Calculated properties

Zn4Mg8Pr(210) surface in I4/mmm; DFT (r2SCAN); surface energy 1.03 J/m²
InAc2Te(331) surface in Fm-3m; DFT (r2SCAN); surface energy 0.49 J/m²
TaBiCaO5(021) surface in Pbca; DFT (r2SCAN); surface energy 0.73 J/m²
AlTm2Si2(121) surface in Immm; DFT (r2SCAN); surface energy 1.27 J/m²
Ga2Ca5N4(100) surface in Cmce; DFT (r2SCAN); surface energy 0.65 J/m²
Co13Fe4Nd2(11-20) surface in R3m; DFT (r2SCAN); surface energy 2.01 J/m²
VIn7Cu8Se8S8(100) surface in C2; DFT (r2SCAN); surface energy 0.48 J/m²
SrIn2As2 in P63/mmc, (0001) surface; DFT (r2SCAN); surface energy 0.86 J/m²
CsSb2F7 in C2/c, (31-1) surface; r²SCAN+rVV10; surface energy 0.29 J/m²
Ga4Ba5Se10(111) surface in Fmm2; DFT (r2SCAN); surface energy 0.43 J/m²
Ga2Au2Ba(001) surface in Pnma; DFT (r2SCAN); surface energy 0.67 J/m²
As4S3(11-23) surface in R-3m; r²SCAN+D4 (remark: perhaps lowered by a distortion); surface energy 0.42 J/m²
perovskite SnBaO3(110) surface; DFT (r2SCAN); surface energy 1.44 J/m²
Cu2ZnSnTe2Se2 in C2, (111) surface; r²SCAN+rVV10; surface energy 0.51 J/m²
Sn2PdCa(021) surface in Cmcm; DFT (r2SCAN); surface energy 0.61 J/m²
YZrRu2 in P4/mmm, (110) surface; DFT-PBEsol; surface energy 2.01 J/m²
V6AuAl in Pm-3, (321) surface; DFT (r2SCAN); surface energy 2.41 J/m²
Nb2O5(021) surface in Cmcm; DFT (r2SCAN); surface energy 0.47 J/m²
Nb2C in Pnma, (011) surface; DFT (r2SCAN); surface energy 2.73 J/m²
Zn18Mg18TeSe17S18(11-20) surface in P3m1; DFT (r2SCAN); surface energy 0.50 J/m²
Ga8Cu7AgO16(011) surface in P1; DFT (r2SCAN); surface energy 0.95 J/m²
PbCaTe2(110) surface in P4/mmm; r²SCAN+rVV10; surface energy 0.40 J/m²
Pd5Ba2Ge4(110) surface in Cmce; DFT (r2SCAN); surface energy 0.91 J/m²
Hf2ScN3(10-13) surface in P-3m1; DFT (r2SCAN); surface energy 1.96 J/m²